Computed values

Q: What does r2SCAN meta-GGA give for an O atom (bonded to 4 In; 3.24 Å from the defect) at an O vacancy holding two H (charge 0; as two H on metals; the missing O was bonded to 1 In, 1 Ga and 1 Zn; nearest metals Zn at 2.6 Å, In at 2.6 Å, Ga at 2.7 Å, Zn at 2.9 Å and Zn at 3.2 Å) in low-density a-InGaZnO4 (ρ = 5.53 g/cm³) (remark: not checked against measurements; a learned potential made the glass; with the core hole its sign may differ)?
A: The initial-state O 1s binding energy relative to the average for oxygen in the defect-free film is -0.19 eV and the initial-state O 1s core-level shift (CLS) from the same atom's binding energy in the pristine structure is -0.27 eV.